{"compound": "CeSTe2", "space_group": "Cmcm, #63", "method": "r²SCAN+rVV10", "remark": "the magnetic order is undecided", "total magnetic moment per atom [Bohr magnetons per atom]": 0.00}
{"compound": "KLiO5Si2", "space_group": "P21, #4", "method": "r²SCAN+rVV10", "remark": "or more", "hole effective mass in the heaviest direction [mₑ]": 50}
{"compound": "titanium phosphide (TiP)", "space_group": "P63/mmc, #194", "system": "(10-12) facet", "method": "r²SCAN+rVV10", "workfunction [eV]": 3.43}
{"compound": "scheelite ErO4V", "method": "r²SCAN+rVV10", "modulus of rigidity [GPa]": 69, "Young's modulus (Y) [GPa]": 183}
{"compound": "ZnAlGeAs3", "space_group": "Cm", "method": "r²SCAN+rVV10", "modulus of rigidity [GPa]": 43, "Young's modulus (Y) [GPa]": 108}
{"compound": "praseodymium zinc germanide (PrZnGe)", "space_group": "P63/mmc, #194", "system": "(10-14) facet", "method": "RPBE", "RPBE adsorption energy of O [eV]": -1.82}
{"compound": "F12P4Pd", "space_group": "I-43m, #217", "system": "silver interstitial", "method": "r²SCAN+rVV10, against HSE06's band edges", "donor energy level below the bottom of the conduction band [eV]": 2.88, "E_A − E_V [eV]": 3.11, "ionization energy of the deepest defect level, measured from the nearer band edge [eV]": 2.88}
{"compound": "CuGa5Te8", "space_group": "P-42m", "method": "r²SCAN+rVV10", "cell volume per atom [Å³/atom]": 29.7}
{"compound": "γ-Fe2O4Si", "space_group": "Fd-3m, #227", "system": "(01-12) facet, on: cation", "method": "r²SCAN+U", "E_ads(CO) on a metal or metalloid ion [eV]": -0.64}
{"compound": "calcium cadmium sulfide (CaCd3S4)", "space_group": "P-43m, #215", "method": "DFT-HSE06", "computed minimum vertical gap between the valence and conduction bands [eV]": 2.73, "bandgap calculated with spin–orbit coupling (SOC) [eV]": 2.70}
{"compound": "potassium iron fluoride (KFeF3)", "space_group": "Cmmm, #65", "method": "r²SCAN+U", "modulus of rigidity [GPa]": 26, "Young's modulus (Y) [GPa]": 69}
{"compound": "Sc2Ti3Ge4", "space_group": "Pnma", "system": "(101) surface", "method": "DFT-r2SCAN", "surface formation energy [J m-2]": 1.55}
{"compound": "GeTeZr2", "space_group": "R3m, #160", "method": "r²SCAN+rVV10", "crystallographic density D_x [g/cc]": 7.08, "energy relative to the most stable decomposition products [meV atom⁻¹]": 19, "E_coh [eV atom⁻¹]": 5.62, "DOS(E_F) [per eV per atom]": 0.10}
{"compound": "calcium palladium germanide (Ca2Pd3Ge)", "space_group": "R-3m, #166", "method": "DFT-r2SCAN", "B_0 [GPa]": 99}
{"compound": "DyRhO3", "space_group": "Pnma", "system": "(021) surface", "method": "DFT-r2SCAN", "surface formation energy [J m-2]": 2.01}
{"compound": "Pb3TeSe2", "space_group": "P-3m1", "system": "(10-12) surface", "method": "band alignment in G0W0 (on r²SCAN's bands)", "remark": "about 0.5 eV less on a face of like energy", "IP (G0W0) [eV]": 5.20, "depth of the G0W0 quasiparticle conduction band edge below the vacuum level [eV]": 4.24, "G0W0 valence band offset (hole barrier) from GaAs at the most stable surface [eV]": -0.54, "minimum carrier injection barrier from GaAs in G0W0 [eV]": -0.54}